First-principles data

Crystal & Symmetry & System & Functional & Lattice constant a [Å] & Lattice constant c [Å] & Density [g/cm³] & Mean distance to the nearest neighbour [Å] & Shortest distance from Ti to its first shell of neighbours [Å] & Longest distance from Ti to its first shell of neighbours [Å] \\
\hline
TiSiC2 & P-4m2 & -0.5% uniaxial strain along [110] & r2SCAN & 3.187 & 4.622 & 3.535 & 1.941 & 2.028 & 2.028 \\